Computed values

nickeline (NiAs) in #194, +2.25% biaxial strain in the (0001) plane by r2SCAN → strain normal to the (0001) plane -1.838 %
S1 Sb4 Sc5 in #87 by r2SCAN → volume 23.9 Å³ per atom